Simulation summary

At the ωB97M-V//r²SCAN+rVV10 level, the reaction O-H* + Si(nPr)Cl3 → O-Si(nPr)Cl2* + HCl (first ligand exchange) on hydroxylated α-Al2O3(0001) with 15.3 bridging OH/nm² (A = 1.37 nm² per surface cell) (remark: r2SCAN+rVV10 missed its lab check on barriers) shows an activation barrier from the adsorbed state of 1.25 eV, an apparent activation energy (TS relative to the separated reactants) of 0.51 eV, a reverse barrier height with respect to an intermediate of 1.28 eV and a max(Ej − Ei) over all states i and later states j of the reaction path, including the desorbed state of 1.25 eV. At the RPBE//r²SCAN+rVV10 level, the reaction O-Co(C5H5)* + H2O → O-Co(OH)* + CpH (co-reactant's ligand exchange; following O-H* + CoCp2 → O-Co(C5H5)* + CpH; the grafted Co is bonded to one O and one OH of the surface) on α-cristobalite SiO2(101) with single silanols (one OH per surface Si) at 4.9 per nm² (A = 1.63 nm² per surface cell) (remark: r2SCAN+rVV10 missed its lab check on barriers; a spin crossing wasn't calculated; its electronic state is in doubt; the reference surface isn't in its lowest form; the reference surface relaxed to a lower form) shows an activation barrier from the adsorbed state of 1.34 eV and a max(Ej − Ei) over all states i and later states j of the reaction path, including the desorbed state of 1.34 eV. According to rev-vdW-DF2//r²SCAN+rVV10, the reaction RuO4 → RuO4* (in which the surface's Si-N bond parts) on amorphous Si3N4 with 4.3×10¹⁴ cm⁻² NH2 and 4.3×10¹⁴ cm⁻² NH (A = 1.16 nm² per cell) (remark: r2SCAN+rVV10 missed its lab check on barriers; an electron probably moves on adsorption; an unconfirmed saddle; its edge-sharing tetrahedra may be unusually reactive; its electronic state is in doubt; one patch of a glass that a learned potential made; the slab has a lower form) has an Ea from the adsorbed state of 1.03 eV. According to HSE06-D3(BJ)//r²SCAN+rVV10 with a CCSD(T) cluster correction, the etch step (*Si)SiHCl2 → *SiH + SiCl2(g) (SiCl2 leaving) on Si(111), with one H on each top Si atom (1.15 nm² cell) (remark: r2SCAN+rVV10 missed its lab check on barriers) has a kinetic barrier of 2.14 eV, an energy barrier for the back reaction from the adsorbed product complex of 0.52 eV and a max(E_later − E_earlier) over all pairs of states on the reaction pathway, desorption included of 2.14 eV. According to RPBE//r²SCAN+rVV10, the reaction H* + H* → H2(g) (recombinative desorption) at facing atoms of two dimer rows (Ge-H and Ge-H) on hydrogen-terminated Si(001)-2×1 surface (A = 2.36 nm² per surface cell) (remark: r2SCAN+rVV10 missed its lab check on barriers; the path was followed in a higher electronic state) has a forward reaction barrier, Ea,fwd of 1.82 eV and a reverse barrier height with respect to the products in their adsorbed state of 0.31 eV. At the rev-vdW-DF2//r²SCAN+rVV10 level, the etch step *Ti + *NH2 + HF(g) → *Ti-F + NH3(g) (HF turning NH2 into NH3; once the site has reacted with 1 HF) on TiN(111), with a full layer of NH in the places of the next N (surface area of 0.93 nm² per cell) (remark: not checked against measurements) shows an intrinsic activation energy (relative to the adsorbed reactant) of 0.31 eV, an energy of the transition state relative to the isolated reactants of -0.16 eV and an energy barrier of the back reaction from the adsorbed products of 0.33 eV. According to r²SCAN+rVV10, the etch step *In + *PH + HF(g) + NH3(g) → *In-F + *PH-H + NH3(g) (HF splitting its H-F bond over In and PH, with NH3 as the proton's relay) on InP(100)-(2×2), ending in P dimers with one H each (surface area of 1.39 nm² per cell) (remark: not checked against measurements) has an intrinsic activation energy (relative to the adsorbed reactant) of 0.74 eV, an energy of the transition state relative to the isolated reactants of -0.52 eV and an energy barrier of the back reaction from the adsorbed products of 0.44 eV. At the r²SCAN+rVV10 level, the reaction O-H* + (O)2GaEt* → (O)3Ga* + C2H6 (later ligand exchange; following O-H* + GaEt3 → O-GaEt2* + C2H6 and then O-H* + O-GaEt2* → (O)2GaEt* + C2H6; the grafted Ga is bonded to two O and two OH of the surface) on hydroxylated β-Ga2O3(010), with 5.8 terminal OH and 5.8 bridging OH per nm² (1.37 nm² cell) (remark: this method missed its lab check on barriers) shows a forward reaction barrier, Ea,fwd of 1.53 eV and a reverse barrier height with respect to the products in their adsorbed state of 1.29 eV. According to rev-vdW-DF2//r²SCAN+rVV10, the reaction HfCp(NMe2)3 → C11H22HfN3* + H* (by C-H scission; HfCp(NMe2)3 = (cyclopentadienyl)tris(dimethylamido)hafnium) at a full inhibitor layer of methanethiol (bound by MeSH → CH3S* + ½ H2; 8.1 per nm²), less one molecule per cell, on bare W(110) (1.48 nm² cell) (remark: not checked against measurements; an unconfirmed saddle; its electronic state is in doubt; the reference layer relaxed to a lower form) has an Ea from the adsorbed state of 2.41 eV. At the rev-vdW-DF2//r²SCAN+rVV10 level, the reaction MoCl4* + H2 → MoHCl3* + HCl on hydroxylated monoclinic ZrO2(-111), with 4.5 bridging OH per nm², carrying the product of MoCl5 → MoCl4* + Cl* (A = 1.33 nm² per cell) (remark: not checked against measurements; an unconfirmed saddle; the precursor's own reaction is doubtful; the reference surface relaxed to a lower form) shows an Ea from the adsorbed state of 1.41 eV and an apparent barrier (transition state vs. separated reactants) of 1.29 eV. According to r²SCAN+rVV10, the reaction N-H* + PH3 → N-PH2* + H2 on amorphous Si2N2O with 1.7 NH2, 3.4 OH and 3.4 NH per nm² (1.18 nm² cell) (remark: this method missed its lab check on barriers; its edge-sharing tetrahedra may be unusually reactive; one patch of a glass that a learned potential made; the slab has a lower form) has an Ea from the adsorbed state of 2.38 eV and an apparent barrier (transition state vs. separated reactants) of 2.04 eV. At the r²SCAN+rVV10 level, the reaction SiH4(g) → SiH3* + H* (dissociative adsorption) at neighbouring atoms of two dimers in one row (bare Ge and bare Ge) on clean germanium (001) surface with a 2×1 reconstruction (A = 2.56 nm² per surface cell) (remark: this method missed its lab check on barriers; a lower path may exist) shows an activation barrier from the adsorbed state of 0.61 eV, an apparent activation energy (TS relative to the separated reactants) of 0.24 eV, a reverse activation energy of 1.56 eV and an effective energy barrier (largest climb from any state to any later state on the path) of 0.61 eV. At the rev-vdW-DF2//r²SCAN+rVV10 level, the etch step CH3Cl(g) → CH3 (on 1 O) + Cl (on 2 Hf) (CH3Cl breaking its C-Cl bond) on HfO2(001) (monoclinic phase, bare surface) (surface area of 1.06 nm² per cell) (remark: not checked against measurements; the surface is metastable, as it has a lower form) shows an intrinsic activation energy (relative to the adsorbed reactant) of 1.63 eV, an energy of the transition state relative to the isolated reactants of 0.87 eV and a reverse activation energy of 2.65 eV.